Computed values

InScY2N4 (R3m, #160), neutral Y vacancy (V_Y) (site 1 of 2), 32-atom cell, from the pure elements by PET-OMat-S (machine-learned potential) → formation enthalpy 8.16 eV